crystal, space group, functional, rigidity modulus [GPa], modulus of elasticity in tension [GPa]
BaRuSn, No. 129, r²SCAN+rVV10, 22, 56